Calculated properties

| crystal | symmetry | system | method | remark | surface energy [J/m²] |
|---|---|---|---|---|---|
| LiCr4N5 | C2/m | (31-1) surface | DFT (r2SCAN) | - | 1.63 |
| Sn3Zn2CdN6(120) | #7 | - | r2SCAN+rVV10 | may be polar | 1.73 |
| CdZnO2 | Pna21 | (010) surface | DFT (r2SCAN) | - | 1.03 |
| Li4CuGa2SbS8 | Pc | (120) surface | r2SCAN+rVV10 | - | 0.46 |
| Cd7Mg16Bi2Te23(100) | #1 | - | DFT (r2SCAN) | - | 0.31 |
| CdIn2GeN4 | Pmn21 | (010) surface | DFT (r2SCAN) | - | 1.44 |
| Ta2TiN2(01-18) | #166 | - | DFT (r2SCAN) | - | 2.29 |
| Sr3AsBr3(100) | #221 | - | DFT (r2SCAN) | - | 0.31 |